Crystal & Space group & Case & Theory & Remark & Result & measured \\
\hline
CsRb2Ir3S6 & Cm, #8 & - & HSE06 hybrid DFT & - & softest optical mode frequency at q = 0 (negative if unstable) 69.61 cm⁻¹ & - \\
Y2S3 (yttrium sulfide) & Fddd, #70 & - & r2SCAN meta-GGA & - & softest optical mode frequency at q = 0 (negative if unstable) 53.21 cm⁻¹; relative permittivity εr (electronic contribution, averaged over directions) 5.358; zero-frequency electronic refractive index (directional average) 2.315 & Y2S3 (P21/m): refractive index 2.61 (at 589 nm, only one index listed) \\
K2RhO2F & P-3m1 & - & r2SCAN meta-GGA & - & softest optical mode frequency at q = 0 (negative if unstable) 104.2 cm⁻¹ & - \\
MoPt2-type VPt2 & - & (010) plane strained biaxially by -2.25%, remaining dimensions unchanged & HSE06 hybrid DFT & - & softest optical mode frequency at q = 0 (negative if unstable) 119.7 cm⁻¹ & - \\
Ba2ZrGeO6 & Fm-3m, #225 & - & DFT (PBEsol) & doubtful & softest optical mode frequency at q = 0 (negative if unstable) 127.0 cm⁻¹ & - \\
Zr2NiSi2 & Immm, #71 & - & MACE-MPA-0 (machine-learned potential) & - & softest optical mode frequency at q = 0 (negative if unstable) 114.9 cm⁻¹ & - \\
CaPdAl6 & P4/mmm, #123 & -2.4% (001) biaxial strain & HISS & - & softest optical mode frequency at q = 0 (negative if unstable) 111.5 cm⁻¹ & - \\
CuHg2InTeS3 & P1 & - & MACE-MPA-0 (machine-learned potential) & - & softest optical mode frequency at q = 0 (negative if unstable) 27.38 cm⁻¹ & - \\
InS & Pnnm & - & r²SCAN+D3(BJ) & - & softest optical mode frequency at q = 0 (negative if unstable) 41.79 cm⁻¹; relative permittivity εr (electronic contribution, averaged over directions) 8.362; zero-frequency electronic refractive index (directional average) 2.892 & - \\
SrTaP2O8 & C2/m, #12 & - & PET-OMAD-S (machine-learned potential) & - & softest optical mode frequency at q = 0 (negative if unstable) 49.73 cm⁻¹ & - \\
HfPd2P2 & P-3m1, #164 & - & DFT (PBEsol) & - & softest optical mode frequency at q = 0 (negative if unstable) 116.3 cm⁻¹; phonon-limited basal-plane resistivity at 300 K 22.07 uOhm cm; phonon-limited electrical resistivity ρc at 300 K 20.42 uOhm cm; λep 0.591; electron mean free path λ (300 K) 4.360 nm & - \\
CdHg3Te4 & I-42m, #121 & external pressure of 2 GPa & r2SCAN meta-GGA & - & softest optical mode frequency at q = 0 (negative if unstable) 10.16 cm⁻¹ & - \\